DFT results

Task: estimate the r2SCAN meta-GGA result for Dion–Jacobson RbPrNb2O7 (Imma) (remark: has imaginary modes).
Answer: most imaginary phonon frequency -103 cm-1 and highest phonon frequency 938 cm-1

Q: What does r2SCAN meta-GGA give for SrPtIrO6 (P312) (600 K)?
A: The lattice thermal conductivity within one 100 nm grain (a) is 4.1 W/(m K), the lattice thermal conductivity within one 100 nm grain (b) is 4.1 W/(m K) and the lattice thermal conductivity within one 100 nm grain (c) is 1.4 W/(m K).

Q: What does r2SCAN meta-GGA give for CuRuF6 (P-1)?
A: The rms displacement along one axis at 298 K (Cu) is 0.095 Å, the rms displacement along one axis at 298 K (Ru) is 0.085 Å and the rms displacement along one axis at 298 K (F) is 0.118 Å.

Q: What does HSE06 + spin-orbit coupling give for electron transport in Ba2GaSbO (P21/m)?
A: The Seebeck coefficient at 900 K (doping 1e+18 per cm³) is -184 μV/K, the Seebeck coefficient at 900 K (doping 1e+19 per cm³) is -284 μV/K, the Seebeck coefficient at 900 K (doping 1e+20 per cm³) is -154 μV/K and the Seebeck coefficient at 900 K (doping 1e+21 per cm³) is -96 μV/K.